Calculated properties

Pd3Cd [I4/mmm, #139] / r²SCAN / avg. Bader vol. (Pd) 16.3 Å^3 / avg. Bader vol. (Cd) 14.6 Å^3
C7H12N2O6 [P21] / r2SCAN+rVV10 / mean atoms-in-molecules (AIM) charge on C 0.76 e / mean atoms-in-molecules (AIM) charge on H 0.39 e / mean atoms-in-molecules (AIM) charge on O -1.25 e / mean atoms-in-molecules (AIM) charge on N -1.26 e